Computed values

Task: estimate the TASK on r2SCAN+rVV10 geometries result for a Pca2_1 Hf0.5Zr0.5O2(111) ferroelectric capacitor with Pt(111) electrodes under short-circuit boundary conditions (6 cation planes thick, ordered alloy, fcc Pt strained to fit the film, abrupt single-domain model, polarization counted from cubic fluorite, with Nb in place of all the outermost cations and 1/2 O added for each outermost cation at its top interface, polarized toward the top interface) (remark: the same calculation in HSE06 missed its lab check; an electrode reconstructed; rough, as the potential in the film isn't linear; the film became distorted at an interface).
Answer: electron barrier (interface that the polarization points away from) 2.96 eV, electron barrier (interface that the polarization points toward) 2.37 eV, hole barrier (interface that the polarization points away from) 2.41 eV and hole barrier (interface that the polarization points toward) 2.99 eV

Task: estimate the HSE06-D3(BJ)//r2SCAN+rVV10 result for the reaction O-H* + SiF4 → O-SiF3* + HF (first ligand exchange) on α-cristobalite SiO2(101) surface with 4.9 single silanol groups/nm² (A_cell = 1.63 nm²).
Answer: lowest unoccupied level of the slab (after the step, with any gaseous product gone, relative to vacuum) -1.51 eV

Q: What does RPBE give for molybdenum substituted for silicon at the (101) twin boundary in MnP-structured NiSi (A = 1.01 nm² per solute) (remark: not checked against measurements)?
A: The segregation energy from a substitutional site in bulk NiSi (negative if bound) (most stable site) is -1.10 eV.

Q: What does BEEF-vdW on rescaled rev-vdW-DF2 geometries give for one hydrogen atom incorporated on the silicon sublattice of Ti5Si3 at 2.6 Å below the Si/Ti-terminated (0001) face (H off-centre in the vacancy, vacancy formation energy included) (remark: the same calculation in rev-vdW-DF2 missed its lab check on pure metals)?
A: The substitution energy (H taken from gaseous ½ H2, Si returned to solid Si) is 2.71 eV and the segregation energy (from the like site 5.1 Å deep, negative if this site is favored) is -0.39 eV.

Task: estimate the r2SCAN result for a Ga vacancy near the GaN(0001)/HfO2 interface (GaN (000-1) N-face against HfO2, interface 2, 4.2 Å into GaN, site bonded to 4 N) (remark: one site in one model; the defect moves or rebonds away from this site; includes a wider rearrangement of the stack; the same calculation in HSE06 missed its lab check).
Answer: effective correlation energy U (charge +2) -0.57 eV

Q: What does scalar-relativistic r2SCAN give for an isolated pair of neutral Lu atoms (lowest electronic state found)?
A: The energy of the next electron configuration found above the lowest (2.6 Å apart) is 0.19 eV.

Task: estimate the G0W0@ωB97X-D3(BJ)//ωB97X-D3(BJ) result for gaseous RhCp(NH3) (name: ammine(cyclopentadienyl)rhodium) (remark: not checked against measurements).
Answer: binding energy of occupied level 1 (counted from the highest, with levels of like energy grouped) 5.9 eV, binding energy of occupied level 2 (counted from the highest, with levels of like energy grouped) 6.1 eV, binding energy of occupied level 3 (counted from the highest, with levels of like energy grouped) 6.7 eV, binding energy of occupied level 4 (counted from the highest, with levels of like energy grouped) 7.1 eV, binding energy of occupied level 5 (counted from the highest, with levels of like energy grouped) 7.6 eV and binding energy of occupied level 6 (counted from the highest, with levels of like energy grouped) 7.7 eV

Q: What does r2SCAN+rVV10 give for the reaction Hf-O + HBr → Hf-Br + H-O of one molecule with one Hf-O bond in Hf2Si2O5N2 (amorphous) (at one 2.01 Å bond picked for a low transition state, with the attacked Hf bonded to 5 O and 1 N, and the leaving O to 1 Si and 2 Hf at angles of 94° and 162° to the bond, before the molecule comes) (remark: a learned potential made the glass)?
A: The Bader charge of the attacked Hf is 2.63 e and the Bader charge of the leaving O is -1.46 e.